Relaxed structures from a DFT study of interstitial Mo in Al7BN8 (Cm)

They can include metastable forms and reference structures, such as a clean host or a free molecule. Learned potentials proposed many of the starting structures, and made any amorphous part.

A periodic cell (Al42B6MoN48, charge -2, atomic moments summing to 1.6 μB), relaxed in r2SCAN with forces of up to 0.22 eV/Å left:
97
Lattice="9.7657 0 0.0055 4.8829 -9.1373 0.0027 -0.0177 0 -10.5579" pbc="T T T"
N 8.046 -9.111 -10.541
Al 9.916 -9.11 -10.542
Al 5.034 -6.132 -10.547
Al 9.739 -6.083 -10.54
N 12.93 -6.131 -10.538
Al 4.923 -3.052 -10.547
N 8.028 -3.053 -10.543
Al 9.904 -3.052 -10.544
Al 9.739 -0.021 -10.54
Al 2.532 -4.618 -9.709
N 10.471 -4.589 -9.724
Al 2.529 -1.486 -9.71
N 10.468 -1.513 -9.722
N 5.497 -7.668 -9.615
Al 7.386 -7.643 -9.616
N 10.379 -7.573 -9.612
Al 12.268 -7.597 -9.613
N 5.487 -4.58 -9.645
Al 7.396 -4.559 -9.62
N 5.487 -1.524 -9.642
Al 7.397 -1.549 -9.615
N 8.272 -5.011 -8.087
N 8.267 -1.108 -8.074
Al 4.806 -4.709 -7.922
Al 10.07 -4.663 -7.913
Al 4.801 -1.393 -7.922
Al 10.066 -1.443 -7.911
N 7.916 -7.808 -7.765
Al 4.932 -7.641 -7.839
Al 9.814 -7.6 -7.835
N 12.799 -7.436 -7.764
N 2.917 -4.785 -7.846
N 2.912 -1.318 -7.847
B 6.16 -3.059 -7.111
Mo 7.999 -3.068 -7.058
N 4.742 -3.047 -7.077
N 5.761 -9.083 -6.958
B 7.336 -9.104 -7.018
N 10.424 -9.135 -7.001
Al 12.283 -9.104 -6.985
N 10.647 -6.158 -6.955
N 5.54 -6.108 -7.004
Al 7.4 -6.136 -6.987
B 12.22 -6.139 -7.011
Al 2.655 -3.053 -6.969
N 10.471 -3.053 -6.979
N 12.805 -6.097 -5.37
N 3.039 -0.008 -5.374
Al 4.917 -6.096 -5.272
Al 4.917 -0.009 -5.272
N 12.909 -9.136 -5.236
N 8.027 -6.107 -5.239
Al 9.904 -6.102 -5.242
Al 4.917 -3.051 -5.188
Al 0.138 -0.001 -5.247
N 3.036 -3.053 -5.137
Al 9.953 -3.052 -5.139
N 8.159 -3.049 -4.806
N 5.529 -7.589 -4.351
Al 7.408 -7.605 -4.361
Al 12.291 -7.637 -4.358
N 10.412 -7.652 -4.349
Al 2.533 -4.591 -4.312
N 5.507 -4.589 -4.344
Al 7.41 -4.612 -4.311
N 10.463 -4.627 -4.302
Al 2.532 -1.514 -4.313
N 5.508 -1.514 -4.343
Al 7.41 -1.489 -4.306
N 10.462 -1.476 -4.302
Al 4.978 -7.629 -2.582
Al 9.862 -7.611 -2.579
Al 4.992 -4.571 -2.556
Al 9.847 -4.604 -2.563
Al 4.99 -1.533 -2.556
Al 9.848 -1.499 -2.563
N 12.835 -7.722 -2.529
N 7.954 -7.519 -2.532
N 7.932 -4.765 -2.462
N 3.083 -4.456 -2.478
N 3.081 -1.648 -2.478
N 7.933 -1.338 -2.458
N 10.614 -3.051 -1.75
N 5.564 -9.126 -1.698
Al 7.404 -9.129 -1.693
N 10.608 -9.13 -1.733
N 5.726 -6.11 -1.737
B 7.375 -6.104 -1.697
N 10.447 -6.113 -1.696
Al 12.288 -6.112 -1.69
B 2.498 -3.053 -1.717
N 5.589 -3.051 -1.712
Al 7.43 -3.053 -1.716
B 7.374 -0.005 -1.693
N 12.743 -9.119 -0.152
N 7.861 -6.124 -0.159
N 3.055 -3.052 -0.131

A periodic cell (Al105B15MoN120, charge -1, atomic moments summing to 0.8 μB), relaxed in r2SCAN with forces of up to 0.14 eV/Å left:
241
Lattice="9.7746 -9.1373 5.2844 -9.7746 -9.1373 -5.2844 4.8652 -9.1373 -10.5552" pbc="T T T"
Al 0.025 -22.845 -13.105
Al 0.05 -19.785 -13.14
N -1.867 -19.705 -13.132
N -1.864 -16.871 -13.13
Al 0.053 -16.763 -13.148
Al -4.827 -16.741 -13.147
Al 0.055 -13.698 -13.148
N 0.792 -21.311 -12.271
B -2.439 -18.316 -12.326
N 0.643 -18.272 -12.28
N -4.237 -15.23 -12.277
Al -2.392 -15.226 -12.306
N 0.823 -15.229 -12.316
N -1.929 -18.321 -10.853
N -1.92 -12.169 -10.766
N 3.018 -15.222 -10.706
N 2.951 -21.298 -10.634
Al -0.032 -18.249 -10.556
Al -4.901 -15.231 -10.553
N -1.735 -15.238 -10.585
Al 0.148 -15.226 -10.558
Al -0.02 -12.195 -10.574
N 3.108 -24.365 -10.521
Al 0.099 -21.308 -10.521
Al 4.853 -21.313 -10.542
N 3.13 -18.284 -10.537
N 3.122 -12.174 -10.54
Al 4.851 -9.141 -10.55
Al -2.416 -16.797 -9.829
N -4.285 -16.75 -9.667
N 0.693 -16.752 -9.69
Al 2.544 -16.764 -9.677
Al -2.395 -13.716 -9.714
N 0.667 -13.684 -9.688
Al 2.528 -13.685 -9.671
N 5.475 -25.913 -9.645
Al 2.474 -22.87 -9.633
N 5.476 -22.818 -9.638
N 0.569 -19.753 -9.621
N 5.489 -19.823 -9.633
Al 2.46 -19.743 -9.624
N 5.455 -16.738 -9.622
N -4.285 -13.724 -9.647
N 5.455 -13.716 -9.624
N 0.579 -10.695 -9.635
Al 2.466 -10.705 -9.638
N 5.48 -10.635 -9.642
N -1.529 -17.599 -8.331
N -1.69 -13.327 -8.05
Al 4.946 -22.856 -7.857
Al 4.95 -19.785 -7.86
Al 9.826 -19.808 -7.86
Al 0.202 -16.822 -7.912
Al -4.922 -13.623 -7.891
Al 0.145 -13.642 -7.921
Al 4.94 -10.676 -7.868
Al -4.837 -10.647 -7.869
Al 0.061 -10.633 -7.854
N 3.029 -22.969 -7.793
N 7.913 -22.716 -7.826
N 7.91 -19.906 -7.819
Al 0.025 -19.805 -7.843
N 3.039 -19.671 -7.793
N 3.013 -16.86 -7.795
Al 4.93 -16.761 -7.844
Al 9.815 -16.745 -7.84
N 7.901 -16.625 -7.784
N 7.891 -13.83 -7.778
Al 4.932 -13.694 -7.846
N 3.018 -13.583 -7.8
N -6.748 -10.768 -7.814
N 3.029 -10.785 -7.801
N -1.855 -10.404 -7.799
N 3.029 -7.486 -7.795
B -2.014 -16.416 -7.702
N 0.649 -21.324 -6.994
Al 2.488 -21.318 -6.984
N 5.694 -21.317 -7.028
B 7.337 -21.303 -7.012
N 10.419 -21.322 -7.006
N 0.875 -18.309 -6.982
B 2.461 -18.306 -6.968
N 5.532 -18.273 -6.992
Al 7.373 -18.274 -6.981
N 10.568 -18.281 -7
N -4.565 -15.165 -6.982
N 0.593 -15.214 -6.984
Al 2.47 -15.216 -6.973
N 5.688 -15.228 -7.009
B 7.32 -15.227 -6.985
N 10.409 -15.228 -6.984
B -7.352 -12.187 -7.023
N -4.242 -12.151 -6.999
N 0.852 -12.151 -7.002
B 2.454 -12.157 -6.984
N 5.527 -12.181 -6.992
Al 7.367 -12.177 -6.974
Al -2.402 -11.995 -7.002
N -4.076 -9.122 -7.024
B -2.425 -9.101 -7.029
N 0.656 -9.126 -6.993
Al 2.494 -9.136 -6.983
N 5.679 -9.148 -7.042
Mo -2.445 -14.882 -6.857
N 3.004 -18.283 -5.387
N 12.725 -18.286 -5.363
N 7.851 -15.229 -5.393
N -6.808 -12.19 -5.415
N 2.993 -12.177 -5.395
N -1.907 -9.13 -5.397
N 2.973 -6.093 -5.39
N 3.131 -21.317 -5.262
Al 5.009 -21.318 -5.268
Al 4.89 -18.281 -5.271
N 8.005 -18.271 -5.254
N 3.12 -15.229 -5.252
Al 5 -15.229 -5.254
Al 9.751 -15.226 -5.266
Al -4.909 -12.179 -5.282
N -1.776 -12.193 -5.259
Al 0.119 -12.189 -5.258
Al 4.887 -12.176 -5.27
Al 4.996 -9.156 -5.274
N -6.637 -9.14 -5.275
Al -4.759 -9.137 -5.266
Al -0.011 -9.133 -5.276
N 3.122 -9.148 -5.26
Al 0.118 -6.099 -5.258
Al 0.13 -18.285 -5.249
Al 9.88 -18.278 -5.25
Al 0.03 -15.241 -5.189
N 7.999 -12.181 -5.245
N -1.806 -15.197 -4.883
N 0.61 -19.836 -4.355
Al 2.49 -19.832 -4.367
N 5.506 -19.779 -4.355
Al 7.386 -19.776 -4.374
N 5.488 -16.775 -4.354
Al 7.37 -16.781 -4.36
Al 2.511 -16.734 -4.359
Al 12.25 -16.722 -4.35
Al 2.507 -13.725 -4.359
N 5.484 -13.684 -4.353
Al 7.368 -13.678 -4.356
N -4.271 -10.684 -4.364
Al -2.392 -10.676 -4.357
N 5.507 -10.681 -4.354
Al -7.282 -10.635 -4.397
N 0.599 -10.637 -4.359
Al 2.483 -10.634 -4.367
Al 2.492 -7.658 -4.361
Al -7.282 -7.646 -4.394
N -4.27 -7.593 -4.367
Al -2.389 -7.587 -4.361
N 0.612 -7.642 -4.361
N 0.597 -4.55 -4.368
Al 2.467 -4.528 -4.383
Al -2.411 -16.828 -4.3
N 0.645 -16.762 -4.338
N 10.367 -16.728 -4.349
N -4.307 -13.661 -4.326
N 0.641 -13.705 -4.336
N 10.367 -13.727 -4.347
Al 7.392 -10.667 -4.348
Al -2.425 -13.604 -4.203
Al 0.059 -16.776 -2.572
Al 9.835 -16.754 -2.569
Al 4.948 -16.737 -2.575
Al 0.07 -13.681 -2.565
Al 4.944 -13.731 -2.573
Al 9.831 -13.701 -2.567
Al 0.068 -10.668 -2.575
Al 4.938 -10.673 -2.585
Al 0.092 -7.598 -2.577
Al 4.968 -7.626 -2.576
Al 0.091 -4.588 -2.58
N -1.861 -16.934 -2.458
N 7.919 -16.856 -2.519
N 3.036 -16.623 -2.519
N 3.031 -13.836 -2.516
N 7.918 -13.643 -2.518
N 7.891 -10.994 -2.471
N -1.846 -10.778 -2.515
N 3.028 -10.551 -2.531
N 3.022 -7.787 -2.528
N -1.83 -7.49 -2.523
N -1.832 -4.701 -2.522
N 2.964 -4.378 -2.543
N -1.851 -13.52 -2.416
N 0.652 -18.28 -1.707
Al 2.491 -18.27 -1.71
Al -2.389 -15.236 -1.695
N 0.805 -15.23 -1.739
B 2.448 -15.228 -1.726
N 5.536 -15.236 -1.709
Al 7.374 -15.244 -1.69
N 10.594 -15.229 -1.727
B 12.221 -15.229 -1.706
B -2.428 -12.18 -1.671
N 0.656 -12.174 -1.7
Al 2.496 -12.184 -1.702
N 5.681 -12.215 -1.734
B 7.34 -12.249 -1.738
Al 7.362 -9.376 -1.674
N 5.538 -9.17 -1.718
Al -2.383 -9.132 -1.703
N 0.816 -9.141 -1.736
B 2.447 -9.124 -1.737
B -2.405 -6.09 -1.736
N 0.705 -6.092 -1.725
Al 2.575 -6.092 -1.702
Al -2.38 -3.055 -1.708
N 0.801 -3.038 -1.735
N 2.974 -15.227 -0.135
N 7.859 -12.216 -0.092
N 2.972 -9.132 -0.12
Al 0.121 -15.227 0.021
Al 4.876 -15.233 0.004
N 8.018 -15.241 0.031
N 3.138 -12.182 0.019
Al 5.016 -12.191 0.022
Al 9.753 -12.193 0.006
N 8.025 -9.168 0.038
Al 0.134 -9.147 0.018
Al 4.869 -9.133 -0.004
Al 0.042 -6.089 -0.014
Al 0.123 -3.037 0.017
N 3.038 -6.088 0.088
Al 4.896 -6.081 0.098
Al 7.383 -13.754 0.926
Al 2.494 -13.673 0.9
N 5.501 -13.739 0.919
Al 2.501 -10.689 0.901
Al 7.382 -10.661 0.938
N 5.5 -10.634 0.916
Al 2.464 -7.596 0.936
N 5.475 -7.643 0.934
Al 2.462 -4.583 0.937
Al 9.838 -10.65 2.706
N 7.927 -10.546 2.772
B 7.346 -9.133 3.588

A periodic cell (Al42B6MoN48, charge +3, atomic moments summing to 0.9 μB), relaxed in r2SCAN with forces of up to 0.17 eV/Å left:
97
Lattice="9.7657 0 0.0055 4.8829 -9.1373 0.0027 -0.0177 0 -10.5579" pbc="T T T"
Al 4.979 -6.129 -10.554
N 8 -9.068 -10.54
Al 9.86 -9.06 -10.532
Al 9.731 -6.039 -10.53
N 7.902 -3.006 -10.447
Al 2.716 -4.547 -9.767
Al 7.182 -4.593 -9.734
N 5.334 -4.526 -9.655
Al 7.276 -1.396 -9.731
N 5.455 -7.649 -9.604
Al 7.345 -7.614 -9.622
Al 12.233 -7.552 -9.623
N 10.362 -7.533 -9.606
N 10.497 -4.57 -9.623
N 5.411 -1.497 -9.617
N 10.448 -1.523 -9.617
Al 2.592 -1.386 -9.599
Mo 8.943 -3.203 -8.661
N 2.995 -4.28 -7.962
N 8.109 -1.316 -8.049
N 7.926 -7.656 -7.78
Al 9.814 -7.63 -7.847
Al 4.939 -7.533 -7.826
Al 10.919 -4.673 -7.781
Al 4.859 -4.513 -7.846
Al 4.968 -1.455 -7.817
N 3.055 -1.211 -7.761
Al 10.003 -1.246 -7.812
N 12.797 -7.465 -7.711
N 7.64 -4.364 -7.702
N 10.448 -9.112 -6.963
Al 7.319 -6.088 -6.951
N 5.471 -6.013 -6.98
N 10.442 -2.986 -7.042
Al 7.399 -0.023 -6.976
N 5.775 -8.967 -6.934
B 7.384 -8.999 -6.941
N 10.688 -6.23 -6.892
N 5.619 -3.019 -6.925
Al 2.563 -2.784 -6.947
B 12.156 -6.557 -6.689
B 7.065 -3.359 -6.699
N 7.881 -9.087 -5.373
N 12.744 -6.166 -5.35
N 7.792 -3.08 -5.383
Al 9.723 -3.045 -5.307
Al 4.995 -9.092 -5.219
Al 9.769 -9.114 -5.243
Al 4.879 -6.088 -5.241
N 7.979 -6.07 -5.244
Al 9.835 -6.098 -5.204
N 3.086 -3.017 -5.233
Al 4.937 -3.016 -5.16
N 8.005 -0.014 -5.244
Al 2.457 -4.539 -4.386
N 10.348 -4.533 -4.393
Al 2.463 -1.501 -4.369
N 10.343 -1.539 -4.398
Al 12.235 -7.699 -4.286
N 5.495 -7.568 -4.322
Al 7.369 -7.565 -4.332
N 10.364 -7.623 -4.314
N 5.461 -4.581 -4.333
Al 7.334 -4.623 -4.295
N 5.49 -1.474 -4.335
Al 7.351 -1.488 -4.339
Al 4.951 -7.615 -2.557
Al 9.811 -4.573 -2.606
Al 4.956 -4.543 -2.556
N 3.042 -4.415 -2.554
N 3.05 -1.614 -2.56
Al 4.972 -1.488 -2.567
Al 9.803 -1.474 -2.616
N 12.799 -7.725 -2.497
Al 9.818 -7.569 -2.546
N 7.908 -7.455 -2.496
N 7.906 -4.675 -2.487
N 7.909 -1.39 -2.506
B 2.495 -2.996 -1.929
N 10.633 -3.019 -1.911
Al 7.372 -9.112 -1.704
N 10.579 -9.094 -1.713
B 12.211 -9.075 -1.706
N 5.702 -6.08 -1.723
B 7.324 -6.093 -1.718
Al 12.246 -6.074 -1.716
N 10.409 -6.045 -1.691
N 5.541 -3.015 -1.706
Al 7.392 -3.021 -1.671
N 0.652 -0.003 -1.708
N 12.733 -9.067 -0.162
N 2.906 -2.959 -0.193
N 7.84 -6.076 -0.101
Al 10.612 -3.017 -0.131
N 12.91 -6.106 0.004
Al 4.86 -2.978 -0.025
Al 9.746 -0.01 0.005

A periodic cell (Al42B6MoN48, charge +3, atomic moments summing to 0.8 μB), relaxed in r2SCAN with forces of up to 0.85 eV/Å left:
97
Lattice="9.7657 0 0.0055 4.8829 -9.1373 0.0027 -0.0177 0 -10.5579" pbc="T T T"
Al 5.001 -6.104 -10.546
N 12.881 -6.105 -10.467
Al 9.887 -3.049 -10.547
N 3.143 -0.006 -10.547
Al 2.458 -4.522 -9.82
N 5.478 -7.66 -9.678
Al 7.334 -7.658 -9.715
Al 12.248 -7.677 -9.706
N 5.532 -4.552 -9.7
Al 7.389 -4.576 -9.719
Al 7.368 -1.625 -9.672
Al 2.491 -1.478 -9.667
N 10.368 -7.618 -9.627
N 10.369 -4.612 -9.614
N 5.489 -1.566 -9.626
N 10.383 -1.519 -9.629
N 3.242 -4.225 -8.061
Al 9.623 -7.735 -7.958
N 12.912 -7.947 -7.928
Al 5.046 -7.703 -7.898
Al 5.204 -4.499 -7.918
Al 9.715 -4.543 -7.881
Al 9.852 -1.589 -7.873
Al 4.935 -1.515 -7.872
N 7.785 -7.759 -7.819
N 7.819 -4.507 -7.809
N 7.953 -1.848 -7.834
N 3.039 -1.313 -7.795
B 2.88 -5.348 -7.46
N 10.454 -9.091 -6.997
N 10.249 -6.171 -6.972
N 5.418 -6.103 -6.998
Al 7.317 -6.133 -6.97
B 7.343 -3.095 -6.993
N 10.433 -3.108 -6.993
N 5.729 -2.998 -6.986
Al 7.398 -0.354 -7.017
N 0.816 -0.065 -7
B 2.425 -0.021 -7
Al 2.478 -2.865 -6.949
Mo 11.911 -6.994 -6.534
N 7.872 -3.064 -5.405
N 2.979 -0.009 -5.405
N 12.845 -9.09 -5.289
N 3.117 -3.076 -5.256
Al 9.763 -3.068 -5.265
Al 0.127 -0.018 -5.258
Al 4.859 -0.015 -5.263
Al 4.947 -6.108 -5.19
N 7.888 -6.111 -5.226
Al 4.998 -3.049 -5.244
Al 9.7 -6.069 -5.112
N 12.82 -6.185 -4.992
N 10.408 -7.628 -4.373
Al 2.485 -1.559 -4.356
N 10.362 -1.564 -4.365
N 5.499 -1.495 -4.37
N 5.482 -7.642 -4.327
Al 7.342 -7.633 -4.333
N 5.485 -4.576 -4.34
Al 7.344 -4.587 -4.332
N 10.367 -4.56 -4.335
Al 2.481 -4.516 -4.263
Al 7.37 -1.531 -4.349
Al 12.281 -7.77 -4.071
Al 4.959 -4.561 -2.558
Al 4.959 -1.545 -2.586
Al 9.848 -1.532 -2.575
Al 4.993 -7.655 -2.531
Al 9.826 -7.618 -2.543
N 7.928 -7.51 -2.526
N 7.927 -4.72 -2.521
Al 9.838 -4.583 -2.545
N 3.046 -4.442 -2.465
N 3.046 -1.661 -2.545
N 7.933 -1.412 -2.536
N 12.845 -7.802 -2.357
N 5.714 -6.102 -1.74
B 7.348 -6.102 -1.73
N 10.447 -6.107 -1.71
Al 12.284 -6.104 -1.662
Al 7.394 -3.065 -1.72
N 10.601 -3.056 -1.734
B 2.472 -3.029 -1.728
N 5.561 -3.044 -1.728
B 7.359 -0.052 -1.671
N 0.684 -0.038 -1.709
Al 2.515 -0.03 -1.71
N 5.719 -0.015 -1.747
N 2.997 -3.001 -0.179
N 7.889 -6.122 -0.144
N 7.864 -0.084 -0.126
Al 9.775 -6.118 -0.001
N 8.047 -3.082 -0.005
Al 4.897 -3.046 -0.025
Al 5.025 -0.031 -0.001
Al 9.766 -0.041 -0.006

A periodic cell (Al42B6MoN48, charge +5, atomic moments summing to 0.8 μB), relaxed in r2SCAN with forces of up to 0.18 eV/Å left:
97
Lattice="9.7657 0 0.0055 4.8829 -9.1373 0.0027 -0.0177 0 -10.5579" pbc="T T T"
N 7.967 -9.074 -10.547
Al 9.833 -9.133 -10.533
Al 4.877 -6.087 -10.481
Al 9.799 -2.994 -10.509
N 10.309 -7.551 -9.717
Al 12.193 -7.581 -9.665
N 10.3 -4.567 -9.705
Al 12.178 -4.559 -9.692
N 5.41 -4.522 -9.656
Al 7.278 -4.496 -9.668
N 5.459 -1.527 -9.654
Al 7.328 -1.505 -9.708
N 5.446 -7.608 -9.638
Al 7.304 -7.613 -9.644
N 10.321 -1.471 -9.614
Al 2.427 -1.395 -9.606
Al 4.922 -7.62 -7.875
Al 9.785 -7.627 -7.936
N 12.765 -7.5 -7.853
N 2.975 -4.687 -7.86
Al 4.872 -4.593 -7.893
Al 9.794 -4.523 -7.916
Al 4.887 -1.466 -7.907
N 7.882 -7.712 -7.814
N 7.84 -4.385 -7.827
N 7.839 -1.7 -7.847
Al 9.782 -1.545 -7.847
N 2.984 -1.381 -7.807
B 7.169 -3.019 -7.466
N 10.551 -6.08 -7.152
B 12.202 -6.124 -7.133
N 5.686 -3.033 -7.083
N 10.383 -9.117 -7.034
N 5.527 -6.079 -7.014
Al 7.357 -6.09 -7.025
Al 2.425 -3.034 -7.036
N 0.775 -0.009 -7.026
B 2.405 -0.033 -7.017
Al 7.33 -0.008 -7.018
N 10.343 -3.061 -6.949
N 12.696 -6.155 -5.55
N 2.951 -0.034 -5.472
Al 4.801 -6.175 -5.365
Al 10.071 -6.125 -5.416
Al 4.916 -2.946 -5.353
Al 9.725 -9.12 -5.331
N 3.07 -3.041 -5.296
Al 0.111 -0.033 -5.279
N 8.007 -0.038 -5.3
N 8.091 -6.092 -5.189
Al 9.836 -3.053 -5.185
N 7.967 -2.989 -4.955
Al 2.577 -4.642 -4.568
Al 7.337 -7.705 -4.45
Al 12.303 -7.67 -4.434
N 5.473 -7.58 -4.37
N 10.429 -7.624 -4.415
N 5.296 -4.579 -4.417
Mo 7.182 -4.491 -4.427
Al 2.486 -1.547 -4.359
N 5.441 -1.477 -4.362
N 10.348 -4.641 -4.279
N 10.398 -1.537 -4.32
Al 7.322 -1.372 -4.253
Al 8.924 -5.939 -3.122
N 8.189 -7.668 -2.778
N 2.946 -4.832 -2.752
Al 10.096 -7.901 -2.626
N 12.766 -7.877 -2.557
Al 4.924 -7.632 -2.591
Al 4.768 -4.586 -2.56
Al 4.919 -1.581 -2.569
Al 9.825 -1.435 -2.572
Al 10.906 -4.404 -2.512
N 3.026 -1.599 -2.458
N 7.93 -1.403 -2.468
N 7.689 -4.763 -2.45
N 10.353 -6.106 -1.849
N 5.471 -3.107 -1.753
N 5.576 -9.074 -1.721
Al 7.418 -9.011 -1.731
Al 12.282 -6.325 -1.718
N 5.585 -6.066 -1.693
Al 7.325 -3.007 -1.698
N 5.766 -0.154 -1.679
B 7.38 -0.098 -1.675
N 10.677 -2.848 -1.636
B 7.022 -5.775 -1.458
B 2.375 -2.507 -1.436
N 7.76 -6.028 -0.157
N 12.759 -9.118 -0.129
Al 9.698 -6.06 -0.064
N 2.961 -2.927 -0.114
Al 4.884 -9.105 0.002
N 12.809 -6.072 -0.008
Al 4.857 -3.008 -0.005
N 7.959 -3.03 0.003

A periodic cell (Al42B6MoN48, charge +5, atomic moments summing to 0.9 μB), relaxed in r2SCAN with forces of up to 0.28 eV/Å left:
97
Lattice="9.7657 0 0.0055 4.8829 -9.1373 0.0027 -0.0177 0 -10.5579" pbc="T T T"
Al 9.837 -9.063 -10.457
Al 4.987 -6.117 -10.531
Al 9.779 -6.118 -10.542
N 12.89 -6.046 -10.498
N 7.924 -3.024 -10.512
Al 9.912 -3.029 -10.538
N 3.139 -0.039 -10.536
Al 7.384 -4.749 -9.756
Al 2.477 -1.52 -9.685
N 10.382 -1.483 -9.672
Al 7.346 -7.715 -9.625
N 5.471 -7.647 -9.615
N 10.394 -7.58 -9.581
Al 12.263 -7.528 -9.578
N 10.294 -4.585 -9.618
Al 12.199 -4.589 -9.617
N 5.537 -4.538 -9.614
N 5.569 -1.577 -9.649
Mo 7.15 -2.441 -8.663
N 8.143 -1.219 -7.952
Al 4.875 -4.646 -7.874
Al 10.085 -1.433 -7.869
N 7.93 -7.762 -7.798
Al 4.945 -7.585 -7.835
Al 9.836 -7.59 -7.821
N 12.803 -7.402 -7.752
N 3 -4.671 -7.793
Al 9.889 -4.541 -7.823
N 7.887 -4.364 -7.772
N 2.979 -1.422 -7.825
Al 4.811 -1.408 -7.819
N 5.741 -9.066 -6.963
N 10.43 -9.129 -6.976
N 5.541 -6.067 -6.976
N 10.577 -6.071 -6.986
B 12.219 -6.063 -6.966
Al 2.479 -3.052 -6.964
N 5.786 -3.051 -7.047
N 10.393 -3.002 -6.987
B 7.328 -9.076 -6.934
Al 12.25 -8.948 -6.89
Al 7.353 -6.203 -6.949
B 7.224 -3.515 -6.628
N 12.741 -6.087 -5.389
N 7.842 -3.172 -5.353
N 2.991 -0.019 -5.403
Al 4.867 -6.1 -5.253
N 8.027 -6.149 -5.268
Al 9.781 -3.07 -5.254
N 3.144 -3.046 -5.262
Al 9.904 -6.108 -5.233
Al 4.982 -3.042 -5.186
Al 0.124 -0.008 -5.22
Al 4.883 -0.001 -5.246
N 8.007 -0.039 -5.195
Al 7.368 -7.634 -4.358
Al 12.251 -7.627 -4.357
Al 2.501 -4.538 -4.368
Al 2.478 -1.563 -4.369
N 10.366 -1.57 -4.353
N 10.382 -7.657 -4.324
N 5.489 -7.589 -4.341
Al 7.382 -4.741 -4.311
N 5.513 -4.591 -4.337
N 10.391 -4.559 -4.349
Al 7.389 -1.558 -4.3
N 5.517 -1.505 -4.342
Al 4.989 -7.629 -2.568
Al 9.803 -7.583 -2.58
Al 4.962 -4.566 -2.565
Al 9.901 -4.627 -2.577
Al 9.853 -1.591 -2.572
Al 4.931 -1.542 -2.608
N 7.91 -7.574 -2.511
N 12.804 -7.599 -2.525
N 7.983 -4.944 -2.525
N 3.072 -4.391 -2.517
N 7.98 -1.801 -2.507
N 3.05 -1.67 -2.515
Al 7.439 -3.409 -1.822
N 10.69 -9.122 -1.655
B 7.363 -6.231 -1.743
N 5.723 -6.099 -1.716
N 10.461 -6.125 -1.687
Al 12.285 -5.963 -1.666
B 2.468 -3.059 -1.732
N 10.615 -3.09 -1.72
N 5.626 -2.998 -1.652
Al 2.474 -0.055 -1.703
N 0.633 -0.037 -1.735
B 12.169 -8.511 -1.581
Al 7.037 -1.384 -0.75
N 12.759 -8.933 -0.27
N 7.904 -6.213 -0.14
N 2.976 -3.067 -0.111
Al 4.881 -9.122 -0.015
Al 4.818 -3.117 0

A periodic cell (Al42B6MoN48, charge +5, net moment 1 μB), relaxed in HSE06 with forces of up to 0.34 eV/Å left:
97
Lattice="9.7657 0 0.0055 4.8829 -9.1373 0.0027 -0.0177 0 -10.5579" pbc="T T T"
Al 9.83 -9.075 -10.551
N 7.972 -9.104 -10.537
Al 4.978 -6.143 -10.546
Al 9.713 -6.075 -10.531
Al 9.733 -0.014 -10.541
N 8.087 -3.032 -10.386
Al 7.187 -1.417 -9.924
Al 2.584 -4.564 -9.83
Al 2.631 -1.567 -9.842
N 5.395 -4.551 -9.652
Al 7.23 -4.599 -9.678
N 5.395 -1.546 -9.676
N 5.452 -7.676 -9.587
Al 7.33 -7.649 -9.607
N 10.335 -7.565 -9.59
Al 12.216 -7.563 -9.628
N 10.377 -4.541 -9.602
N 10.402 -1.572 -9.58
Mo 8.909 -2.784 -8.434
N 7.937 -1.389 -8.069
N 2.939 -4.568 -7.972
N 3.023 -1.616 -8.006
Al 4.841 -4.603 -7.888
Al 4.914 -1.554 -7.88
Al 9.802 -7.683 -7.83
Al 4.917 -7.548 -7.83
Al 10.814 -4.774 -7.832
N 7.747 -4.308 -7.75
Al 1.204 -1.274 -7.819
N 7.909 -7.653 -7.696
N 12.781 -7.516 -7.717
N 10.436 -3.017 -7.076
N 5.508 -6.038 -6.987
Al 2.687 -3.075 -6.968
N 5.499 -0.073 -6.995
Al 12.204 -9.12 -6.94
N 5.814 -8.913 -6.874
N 10.658 -6.292 -6.882
Al 7.352 -6.011 -6.928
N 5.597 -3.098 -6.944
B 7.282 -8.602 -6.671
B 12.165 -6.529 -6.725
B 7.037 -3.4 -6.7
N 7.867 -9.039 -5.361
N 12.749 -6.183 -5.374
N 7.774 -3.099 -5.415
Al 9.715 -3.073 -5.298
N 7.978 -0.051 -5.255
Al 4.955 -9.121 -5.198
Al 9.766 -9.136 -5.241
Al 4.886 -6.11 -5.242
N 7.973 -6.072 -5.217
Al 9.833 -6.131 -5.192
N 3.09 -3.052 -5.237
Al 4.947 -3.053 -5.153
Al 2.463 -4.574 -4.371
N 10.352 -4.557 -4.405
N 10.342 -1.567 -4.418
Al 2.458 -1.534 -4.37
N 10.363 -7.653 -4.311
Al 12.234 -7.71 -4.296
N 5.476 -7.597 -4.308
Al 7.347 -7.53 -4.259
N 5.469 -4.609 -4.325
Al 7.333 -4.635 -4.268
N 5.464 -1.5 -4.337
Al 7.325 -1.514 -4.33
Al 4.952 -4.58 -2.552
Al 9.836 -4.611 -2.614
N 3.035 -4.457 -2.563
N 3.038 -1.644 -2.558
Al 4.961 -1.522 -2.559
Al 9.823 -1.503 -2.624
N 12.79 -7.77 -2.503
Al 4.94 -7.641 -2.538
Al 9.826 -7.596 -2.538
N 7.91 -7.457 -2.46
N 7.928 -4.711 -2.459
N 7.918 -1.414 -2.499
B 2.491 -3.056 -1.861
N 10.613 -3.052 -1.872
Al 7.366 -9.13 -1.718
N 10.588 -9.126 -1.712
B 12.21 -9.082 -1.731
N 5.71 -6.109 -1.71
B 7.32 -6.119 -1.69
N 10.415 -6.075 -1.679
Al 12.251 -6.109 -1.722
N 5.589 -3.051 -1.713
Al 7.42 -3.063 -1.712
N 0.649 -0.035 -1.696
N 2.973 -3.064 -0.306
N 12.743 -9.073 -0.169
Al 10.117 -3.07 -0.151
N 7.835 -6.094 -0.064
Al 4.866 -3.066 -0.059
N 12.897 -6.126 0.003
